Computed values

crystal & space group & system & method & remark & result \\
\hline
cubic PdCuAl$_{2}$ & Fm-3m & (110) surface plane, 12.7 Å film & DFT (PBEsol) & - & surface energy per unit area 1.28 J/m² \\
cubic PdAsS & P2$_{1}$3 & (001) surface plane, 8.9 Å film & v2-sregTM & - & work function Φ 5.16 eV \\
monoclinic Y$_{2}$Co$_{2}$IrRh & C2/m & - & DFT (PBEsol) & not the ground state & density of states N(E) averaged over approximately E$_{F}$ ± 0.4 eV 1.024 states/eV per atom; spin polarization near E$_{F}$ -24.82 %; isotropic shear modulus μ (Hill approximation) 57.55 GPa; Hill-averaged Young's modulus 153.5 GPa; highest Γ-point phonon frequency of the simulation cell 261.3 cm⁻¹; largest local spin magnetic moment μ$_{spin}$ 0.751 μB \\
tetragonal In$_{7}$AsSb$_{6}$ & I-4m2 & neutral In vacancy (V$_{\mathrm{In}}$) (site 2 of 4), 28-atom cell, from the pure elements & HSE06 hybrid DFT & doubtful: it includes the strain energy of another functional's geometry & energy of formation 3.30 eV \\
IrNiGe2Si2 & R-3m & As substituting for Ge, 1 in 8 & revTPSS & - & density of states N(E) averaged over approximately E$_{F}$ ± 0.4 eV 0.301 states/eV per atom \\
Ga5P3As2 & C2 & (100) surface, 17.5 Å film & WC & - & EA 3.71 eV \\
rhombohedral calcium nitride bromide & R-3m & (11-20) surface plane, 5.5 Å film & DFT (PBEsol) & - & EA 2.33 eV \\
orthorhombic ZrIr$_{2}$Si & Cmcm & - & r2SCAN meta-GGA & - & density of states N(E) averaged over approximately E$_{F}$ ± 0.2 eV 0.554 states/eV per atom \\
cubic thallium astatide & Fm-3m & (001) surface plane, 7.0 Å film & HSE06 hybrid DFT & - & surface energy per unit area 0.05 J/m² \\
CaMg5Sc4 & P4/mmm & Lu substituting for Sc (next to 8 Mg and 6 Sc), 1 in 16 & r²SCAN+SOC & - & density of states N(E) averaged over approximately E$_{F}$ ± 0.4 eV 0.946 states/eV per atom \\
SrTi4O8 & R-3m & Y substituting for Sr, 1 in 4 & DFT (PBEsol) & - & density of states N(E) averaged over approximately E$_{F}$ ± 0.4 eV 0.526 states/eV per atom \\
hexagonal Zr$_{3}$Hf$_{3}$Ge$_{2}$P & P-62m & - & optB86b-vdW & - & density of states N(E) averaged over approximately E$_{F}$ ± 0.4 eV 0.402 states/eV per atom \\
La2AgF8 & C2/m & (010) surface, 16.9 Å film & DFT (PBEsol) & - & density of states N(E) averaged over approximately E$_{F}$ ± 0.2 eV 0.426 states/eV per atom \\
tetragonal Mg$_{6}$In$_{2}$N & P4/mmm & substitutional Sn impurity at the In site (Sn$_{\mathrm{In}}$), 1 in 8 & PET-OMAD-S (machine-learned potential) & - & substitution energy -0.23 eV \\
Ag2CdSiS3Se & Cm & - & HISS+SOC & - & conduction-band effective mass 0.22 m0 \\
tetragonal SrB$_{2}$C$_{2}$ & P4/mbm & - & DFT (PBEsol) & - & minimum optical phonon frequency ω$_{min}$ at the Γ point (imaginary modes negative) 125.8 cm⁻¹ \\
Hf2Ta3VC6 & P3m1 & Ti substituting for Hf (site 2 of 2), 1 in 8 & r²SCAN+SOC & doubtful: it includes the strain energy of another functional's geometry & substitution energy 0.11 eV \\
tetragonal CaRuPtSi$_{2}$ & I-4m2 & neutral Ru-on-Pt antisite (Ru$_{\mathrm{Pt}}$), 25-atom cell, from the pure elements & mBEEF & doubtful: it includes the strain energy of another functional's geometry & energy of formation 0.84 eV \\
Mn2FeAs & F-43m & neutral Mn vacancy (next to 4 Fe and 4 Mn), 32-atom cell, from the pure elements & MACE-MPA-0 (machine-learned potential) & - & energy of formation 0.46 eV \\
orthorhombic dinickel silicide & Pmmn & neutral Ni vacancy (V$_{\mathrm{Ni}}$) (12-fold site), 36-atom cell & HSE06 hybrid DFT & - & density of states N(E) averaged over approximately E$_{F}$ ± 0.4 eV 0.247 states/eV per atom \\
trigonal Ag$_{2}$Cu$_{5}$Al$_{5}$ & P3m1 & neutral Ag vacancy (V$_{\mathrm{Ag}}$) (next to 9 Ag and 3 Al), 48-atom cell & r2SCAN meta-GGA & - & mean radial displacement of the defect's first coordination shell (positive outward) -0.027 Å; maximum atomic displacement in the host lattice 0.070 Å \\
monoclinic MgBiS$_{2}$Br & C2/m & (100) surface plane, 12.6 Å film & rMS-RPBEl & - & ionisation energy 5.30 eV \\
layered hexagonal MgMoN$_{2}$ & - & substitutional Pt impurity at the Mg site (Pt$_{\mathrm{Mg}}$), 1 in 8 & r2SCAN meta-GGA & - & theoretical largest energy gap near the Fermi level 0.377 eV; theoretical energy separation between the highest filled and lowest empty states 0.000 eV \\
SbAsTe3 & C2/m & sheet, 2 layers & DFT-LDA & - & EA 4.28 eV \\
tetragonal Fe$_{2}$AlGe & P4/mmm & neutral Al-on-Ge antisite (Al$_{\mathrm{Ge}}$), 32-atom cell & r2SCAN meta-GGA & doubtful: the cells may be in different spin or electronic states, so their differences needn't come from the stated change & density of states N(E) averaged over approximately E$_{F}$ ± 0.4 eV 0.506 states/eV per atom; spin polarization near E$_{F}$ -37.81 %; M$_{tot}$ per cell 4.943 μB; largest local spin magnetic moment μ$_{spin}$ 1.163 μB \\
rhombohedral Nb$_{3}$W$_{4}$ & R-3m & - & PET-MAD-S 1.6 (machine-learned potential) & - & minimum optical phonon frequency ω$_{min}$ at the Γ point (imaginary modes negative) 106.0 cm⁻¹ \\
Cu9AlIn2 & Immm & - & DFT (PBEsol) & - & D$_{calc}$ 8.764 g/cm3; average nearest-neighbor distance 2.499 Å; lattice parameter along the a axis 4.143 Å; b 6.076 Å; c 12.47 Å; Al–neighbour distance averaged over the 8 closest atoms 2.460 Å \\
cubic CaCu$_{6}$O$_{8}$ & Fm-3m & - & DFT-LDA & - & density of states N(E) averaged over approximately E$_{F}$ ± 0.4 eV 0.493 states/eV per atom \\
orthorhombic Ba$_{2}$PbF$_{6}$ & Immm & (001) surface plane, 6.4 Å film & r2SCAN meta-GGA & doubtful & theoretical VBM–CBM gap 5.13 eV \\
tetragonal Hf$_{4}$AlP & P4/mcc & - & PET-OMAD-S (machine-learned potential) & - & atomic volume 18.5 Å³ per atom \\
rhombohedral CsCrSe$_{2}$ & R-3m & (11-20) surface plane, 5.8 Å film & HISS & - & net spin moment 0.75 μ_B/atom \\
Mn4Fe4Co & I4/mmm & - & r2SCAN meta-GGA & - & density of states N(E) averaged over approximately E$_{F}$ ± 0.4 eV 0.861 states/eV per atom; spin polarization near E$_{F}$ 41.46 %; largest local spin magnetic moment μ$_{spin}$ 2.196 μB \\